{"compound": "wurtzite AlN", "system": "antimony-on-nitrogen substitution (Sb_N), charge +1, spin 1/2, about C3v symmetry, nucleus: Al with 4 N at 1.88 to 1.90 Å, 3.56 Å from the atom with the most spin, mean of 6 alike", "method": "PBEsol on HSE06 geometries", "remark": "the isotropic part lacks core polarization", "²⁷Al isotropic hyperfine coupling constant [MHz]": -2.09, "²⁷Al dipolar hyperfine coupling b (A_∥ = a_iso + 2b) [MHz]": 0.26}
{"compound": "theta-Al2O3", "system": "oxygen divacancy (Va_O–Va_O), charge -1, spin 1/2, on the O site with 3 Al at a mean 1.83 Å and the O site with 3 Al at a mean 1.79 Å, about C1 symmetry, nucleus: Al with 3 O at 1.80 to 1.91 Å, 2.97 Å from the atom with the most spin", "method": "r2SCAN on HSE06 geometries", "remark": "the isotropic part lacks core polarization", "²⁷Al isotropic hyperfine coupling constant [MHz]": 165, "²⁷Al dipolar hyperfine coupling b (A_∥ = a_iso + 2b) [MHz]": 11.2}